Computed values

Task: estimate the r2SCAN result for scheelite-type CaMoO4 (I41/a).
Answer: cell parameter a 5.236 Å, unit cell dimension c 11.39 Å, density 4.253 g/cm³, mean NN distance 1.891 Å and average distance between Ca and its 8 nearest neighbours 2.458 Å
As measured, it has a = 5.226, c = 11.43 Å (scheelite, 298 K, X-ray diffraction) and a density of 4.256 g/cm³ (powellite, tetragonal, X-ray).

Q: What does r2SCAN+D3(BJ) give for ordered Ta0.5Nb0.5OBr2I (Cm, #8) (ε_[001] = +0.8%, uniaxial)?
A: The cell parameter a is 14.06 Å, the unit-cell edge length b is 3.834 Å, the unit cell dimension c is 12.19 Å, the density is 5.186 g/cm³, the mean NN distance is 2.328 Å and the shortest Br nearest-neighbour distance is 2.436 Å.

Task: estimate the r2SCAN result for tiemannite (mercury selenide) (ε_biax = -1% in the (111) plane).
Answer: cell parameter a 6.171 Å, density 7.903 g/cm³, mean NN distance 2.671 Å, shortest Hg nearest-neighbour distance 2.671 Å, first-shell Hg bond distance (max.) 2.673 Å and out-of-plane strain normal to (111) 0.939 %
Experimentally, unstrained HgSe (sphalerite, F-43m) has a density of 8.25 g/cm³. Experimentally, unstrained HgSe (zincblende, F-43m) has a = 6.085 Å (300 K).

Task: estimate the HSE06 result for kesterite ZnAg2SiS4 (ε_[110] = -0.8%, uniaxial).
Answer: cell parameter a 5.699 Å, unit cell dimension c 10.36 Å, density 4.318 g/cm³, mean NN distance 2.270 Å, shortest Ag nearest-neighbour distance 2.549 Å and first-shell Ag bond distance (max.) 2.602 Å
When unstrained ZnAg2SiS4 (monoclinic, Pc) is measured, the density is 4.366 g/cm³ (calculated from X-ray cell).